DFT results

r2SCAN predicts that Sr2Cr3As2O2 (I-4m2) (-3% biaxial strain in the (001) plane) has a lattice parameter a of 3.930 angstrom, a unit cell dimension c of 19.34 angstrom, a mass density of 5.705 g/cc, a ⟨dNN⟩ of 2.351 angstrom, a smallest first-neighbour distance of oxygen of 1.965 angstrom and a largest O–ligand distance in the first coordination shell of 1.965 angstrom. PBEsol gives Be₂SnSiP₄ (I4̄) (+3% biaxial strain in the (001) plane) a ΔE vs. the undeformed cell of 14.74 meV atom⁻¹ and an average in-plane normal stress (+ tensile, − compressive) of 4.221 GPa. BEEF-vdW predicts that Mg₂Ag₆B (Fm3̄m) has a volume of 17.8 Å^3/atom. DD-RSH-CAM predicts that AlNbO₄ (Pnc2) has a calculated direct band gap of 6.107 eV. r2SCAN predicts that La₂ZnPdO₆ (R3̄) has a softest optical mode frequency at q = 0 (negative if unstable) of 48.46 cm⁻¹. r2SCAN gives Re₄S₄Te₃Se (R3m) (+1% biaxial strain in the (0001) plane, other dimensions held) a ⟨dNN⟩ of 2.480 angstrom, a smallest first-neighbour distance of tellurium of 2.816 angstrom and a largest Te–ligand distance in the first coordination shell of 2.817 angstrom. r2SCAN gives ZnO (+6.75% shear strain between [0001] and [1-100]) a calculated direct band gap of 1.177 eV. Measurements on unstrained ZnO (P63mc) find a band gap of 3.37 eV (300 K). PBEsol gives Mg₃CuAl₃Ge₂ (P6̄2m) a bulk modulus K of 74 GPa. WC gives KGaSi (P6₃/mmc) a formation energy per atom of -0.15 eV/atom. PBEsol gives Na₃VS₃Se (R3m) a volume of 40.0 Å^3/atom. PBEsol predicts that Cu3Te2 (R32) (remark: without LO-TO splitting) has a highest-frequency Γ mode without LO–TO splitting of 217 cm⁻¹. HSEsol+SOC predicts that MgGe₂ (R3̄m) has a DOS within ~0.4 eV of EF of 0.220 states/eV per atom. r2SCAN+rVV10 predicts that rhombohedral BiFeO3 (R3c) (+1% biaxial strain in the (10-10) plane) has a maximum local spin moment of 3.876 Bohr magnetons, a ΔE vs. the undeformed cell of 1.099 meV atom⁻¹ and an average in-plane normal stress (+ tensile, − compressive) of 1.408 GPa. In the lab, unstrained BiFeO3 (R3c) shows an ordered moment of 3.75 μB (for Fe). HSE06+D3(BJ) predicts that Tl₃Ga₃SeS₂Te₃ (P1) has a formation energy per atom of -0.35 eV/atom. r2SCAN gives MgScPt2Ga2 (P-3m1) a formation energy per atom of -0.94 eV/atom. rVV10 gives SnPtS2Te2 (P3m1) (remark: doubtful: it relaxed to a cell whose proportions differ from the given one's by over 8%) a bulk modulus K of 43 GPa. r2SCAN predicts that Ba3SiSe4O (R3m) has a mass density of 4.616 g/cc, a ⟨dNN⟩ of 2.388 angstrom, a lattice parameter a of 9.691 angstrom, a unit cell dimension c of 10.24 angstrom and a mean Se NN distance of 2.506 angstrom. HSE06+BSE predicts that Li₄H₂O₂BrCl (Pm) has a refractive index at 589 nm including excitonic effects of 1.881. PBEsol predicts that Ca₂PBr (R3̄m) has a Debye temperature from elastic constants of 310.8 K. r2SCAN predicts that Ag10InSn (C2/m) (-3% biaxial strain in the (001) plane) has a volume of 17.9 Å^3/atom. PET-OMat-S (machine-learned potential) predicts that Pb₂Sn₂SSe₃ (Pmm2) has a volume of 28.4 Å^3/atom. PBEsol gives Cu₂ZnI₄ (I4̄2m) a formation energy per atom of -0.49 eV/atom. HSE06 predicts that SnGe₅Se₅Te (P3m1) has a calculated electronic band gap of 0.54 eV. PBEsol gives TiTaAlC (P3̄m1) a DOS within ~0.2 eV of EF of 0.273 states/eV per atom and an energy difference ΔE with respect to the P63mc phase of 32.97 meV atom⁻¹. r2SCANh predicts that ordered Sn₀.₆Si₀.₃Ge₀.₁ (R3m) (+1% uniaxial strain along [11-20], other dimensions held) has a calculated direct band gap of 0.202 eV, a ΔE vs. the undeformed cell of 1.146 meV atom⁻¹ and a σ_uniaxial (tensile > 0) of 1.254 GPa. PBEsol gives BaPBiO₆ (P312) a softest optical mode frequency at q = 0 (negative if unstable) of 92.63 cm⁻¹, an orientationally averaged electronic relative permittivity εr,∞ of 4.442, a mean long-wavelength refractive index of 2.108 and a linear birefringence (e-ray index minus o-ray index) of -0.423. PBEsol predicts that SnZrI₅Cl (P1) has a conduction-band effective mass of 0.41 m_e. LDA gives Sc₂Co₃Ir (R3̄m) a calculated electronic band gap of 0.00 eV. LDA predicts that Hf₂Ti₂Al₃ (P6/mmm) has a formation energy per atom of -0.42 eV/atom. PET-OMat-S (machine-learned potential) predicts that Mn2InGe (P4/mmm) has a single-crystal elastic constant C44 of 32.34 GPa, a VRH Poisson's ratio of 0.392, a speed of sound (longitudinal, polycrystalline) of 3.566 km s⁻¹, a transverse acoustic velocity vT in polycrystalline form of 1.505 km s⁻¹ and a Debye temperature from elastic constants of 204.4 K. PBEsol+U gives Li₂CrOF₅ (Cm) a maximum local spin moment of 1.198 Bohr magnetons. PBEsol+D3(BJ)-ATM predicts that Cs₂SnCl₄IBr (I4mm) has a reciprocal of the direction-averaged inverse hole effective mass of 0.894 m_e, a Hill shear modulus of 8.13 GPa, an E_Hill of 20.88 GPa, a maximum phonon frequency at Γ (simulation cell) of 284.6 cm⁻¹, a mixing enthalpy with respect to I4/mmm Cs₂SnCl₄Br₂ and I4/mmm Cs₂SnCl₄I₂ of 3.978 meV atom⁻¹ and a VRH Poisson's ratio of 0.284.